Simulation summary

Formula  Symmetry  Functional  Result
MoTcCl<sub>7</sub>  C2/m  r2SCAN+rVV10  atomic volume 23 Å^3/atom
LuGeCl7  P-3  DFT-r2SCAN  r2SCAN-calculated ε<sub>inf</sub> 2.32
P<sub>4</sub>SeS<sub>5</sub>  C222<sub>1</sub>  DFT-r2SCAN  atomic volume 30 Å^3/atom
CaCu5-type LaCo<sub>5</sub>  -  DFT-r2SCAN  formation energy 0.0 eV per atom